DFT results

DFT-LDA run on rhombohedral Mg2SeTe [#166] finished: average electron effective mass = 0.24 m₀
r²SCAN run on tetragonal Cs2SnCl2At2 [#139] finished: average electron effective mass = 0.29 m₀
SCAN run on triclinic Sn2SiGeS4Se4 [#1] finished: average electron effective mass = 0.54 m₀
HSE06+D3(BJ) run on monoclinic Bi5SbS2Te7 [#8] finished: average electron effective mass = 0.23 m₀